YGaAl2N4 [#156]; revPBE; theoretical widest gap near the Fermi level: 2.203 eV; theoretical gap between filled and empty levels: 2.203 eV
Al4AsP3 [#215]; PET-MAD-S 1.6+D3(BJ) (machine-learned potential); volume: 21 Å³/atom
scheelite-type KO4I, Se_I, 1 out of 4; DFT (PBE); lattice constant a: 5.834 Å; lattice constant c: 13.17 Å
YSc2AlN4 [#10]; DFT-LDA (remark: doubtful: it includes the strain energy of another functional's geometry); energy of mixing from YSc3N4 and YAl3N4 in the Cmmm structure: 78.37 meV/atom
Hf2Sn2S7Se [#8], neutral Se_S (site 1 of 5), periodic cell with 24 atoms; DFT (PBEsol); theoretical gap between filled and empty levels: 0.084 eV
HfZrN [#31]; r2SCAN+SOC; density of states within about 0.4 eV of the Fermi level: 0.417 states/eV per atom
SbPbAsO6 [P312], (11-20) surface, 7.8 Å film; MACE-MPA-0 (machine-learned potential); surface energy: 0.7 J/m2
w-BN, P_N, 1 out of 18; DFT-LDA; substitution energy: 7.1 eV
InCu3O2 [#166], (0001) face, thickness t = 13.0 Å; DFT (PBEsol); ionization energy: 4.3 eV
Hf5ZrN6 [#187]; LDA (VWN); density of states within about 0.4 eV of the Fermi level: 0.254 states/eV per atom
TiSnO4 [#65], (010) face, thickness t = 6.7 Å; DFT (PBE); mean distance to the nearest neighbour: 1.962 Å; distance between the film's outermost nuclei: 6.040 Å; shortest distance between two atoms: 1.852 Å
LiInTe2 [#156], (11-20) face, thickness t = 4.5 Å; DFT (PBEsol); electron affinity: 3.7 eV